Calculated properties

one-shot HSE06 on r²SCAN+rVV10 orbitals and geometries run on free-standing α-Al2O3 in the corundum structure (R-3c, (01-12) slab, thickness = 8 cation layers), planes indexed in a 4.8 × 4.8 × 13.0 Å lattice, strained by -2% along both in-plane axes, bare surfaces (remark: not checked against measurements; the k-mesh can miss a band edge) finished: ionisation energy (mean of both faces) = 7.44 eV, electron affinity (mean of both faces) = 1.54 eV, theoretical band gap (counting any surface states) = 5.9 eV
one-shot HSE06 on r²SCAN+rVV10 orbitals and geometries run on isolated HfO2(110) slab of 4 cation layers cleaved from the bulk polar orthorhombic Pmn21 phase, Miller indices referred to a 3.4 × 5.1 × 3.8 Å cell, clean surface (remark: not checked against measurements; the k-mesh can miss a band edge) finished: ionisation energy (mean of both faces) = 7.60 eV, electron affinity (mean of both faces) = 2.31 eV, theoretical band gap (counting any surface states) = 5.3 eV
HSE06 on r²SCAN+rVV10 geometries run on free-standing (110) slab of polar orthorhombic (Pca21) Hf0.5Zr0.5O2 with 8 cation layers, clean slab, biaxial strain of +3%, polar axis along c, alternating Hf/Zr layers (remark: not checked against measurements; the k-mesh can miss a band edge) finished: ionisation energy (mean of both faces) = 6.79 eV, electron affinity (mean of both faces) = 1.54 eV, theoretical band gap (counting any surface states) = 5.3 eV
r²SCAN+rVV10 run on a free-standing (11-20) film of 10 cation layers cut from wurtzite (P63mc) GaN, with 1 HF taken up on each face per 29 Å² cell (remark: not checked against measurements; sensitive to the arrangement of H; the k-mesh can miss a band edge) finished: ionisation energy (mean of both faces) = 6.92 eV, electron affinity (mean of both faces) = 4.72 eV, theoretical band gap (counting any surface states) = 2.2 eV